a rearranged form of amorphous Al2O3 with OH, after replacing 0.9 OH per nm² by Br, 1.11 nm² cell by r2SCAN+rVV10 (remark: one patch of a glass that a learned potential made) → mean net atomic charge (Bader) before modification, surface Al that gains 1 added Br neighbours 2.57 e, average Bader charge on surface Al atoms with 1 added Br, after surface modification 2.54 e, mean interatomic distance, prior to modification, along the Al–O back bonds that stay intact, for surface Al binding 1 added Br 1.824 angstrom, mean bond distance from surface Al carrying 1 added Br to its back-bonded O neighbors, intact bonds, after modification 1.805 angstrom
initially bare cubic TaN(100), after replacing 1.3 N per nm² by O, surface area of 0.77 nm² per cell by r2SCAN+rVV10 (remark: a rebuilt layer, which a real surface needn't reach; r2SCAN+rVV10's magnetism here may be an artefact; the starting surface has a lower form) → mean net atomic charge (Bader) before modification, surface Ta that gains 1 added O neighbours 1.90 e, average Bader charge on surface Ta atoms with 1 added O, after surface modification 2.52 e, mean interatomic distance, prior to modification, along the Ta–N back bonds that stay intact, for surface Ta binding 1 added O 2.220 angstrom, mean bond distance from surface Ta carrying 1 added O to its back-bonded N neighbors, intact bonds, after modification 2.208 angstrom
initially bare rutile TiO2(110) surface at HCl coverage of 3.5 nm⁻², surface area of 1.15 nm² per cell by r2SCAN+rVV10 (remark: a rebuilt layer, which a real surface needn't reach; sensitive to the slab's thickness) → mean net atomic charge (Bader) before modification, surface O that gains 1 added H neighbours -1.04 e, average Bader charge on surface O atoms with 1 added H, after surface modification -1.22 e, mean interatomic distance, prior to modification, along the O–Ti back bonds that stay intact, for surface O binding 1 added H 1.817 angstrom, mean bond distance from surface O carrying 1 added H to its back-bonded Ti neighbors, intact bonds, after modification 1.985 angstrom
bare NiAl(110) following nitrogen adsorption, 13.0 × 10¹⁴ cm⁻² N added, surface area of 0.92 nm² per cell by r2SCAN+rVV10 (remark: a rebuilt layer, which a real surface needn't reach) → mean net atomic charge (Bader) before modification, surface Ni that gains 1 added N neighbours -1.79 e, average Bader charge on surface Ni atoms with 1 added N, after surface modification -0.65 e, mean interatomic distance, prior to modification, along the Ni–Al back bonds that stay intact, for surface Ni binding 1 added N 2.466 angstrom, mean bond distance from surface Ni carrying 1 added N to its back-bonded Al neighbors, intact bonds, after modification 2.571 angstrom